Computed values

BH2 on O-precovered Mo(110) (10.7 O/nm²) (slab area 1.12 × 10⁻¹⁴ cm² per cell) was studied in RPBE//rev-vdW-DF2 (remark: the same calculation in rev-vdW-DF2 missed its lab check on clean surfaces; the layer rearranges into a higher form than its reference, and a lower one may exist; the layer has a lower arrangement that the search missed), where its formation energy ΔEf with respect to gaseous BH3 and H2 equals -1.43 eV and its ΔΔE_ads vs. clean surface (positive = weaker binding) equals 0.62 eV.
nitrogen incorporated in place of oxygen in a low-density amorphous InGaZnO4 network (mass density 5.24 g/cm³) (O site, d(O–Ga) = 1.81, 1.86 Å and d(O–Zn) = 2.00 Å in the pristine structure, EF = E_CBM, chemical potentials from ½N2 and ½O2) was studied in HISS (remark: a learned potential made the glass; not checked against measurements, and a related check on crystals missed; one site in one model; includes a lasting rearrangement of the glass), where its defect formation energy E^f[X^q] for q = +1 equals 6.84 eV.
SiHOC(CH3)(CHC(CH3)(O)) adsorbed on the Ru(0001) surface was studied in rev-vdW-DF2 (remark: this method missed its lab check), where its E_form using CH4, H2O, SiH4 and H2 gases as references equals 1.96 eV.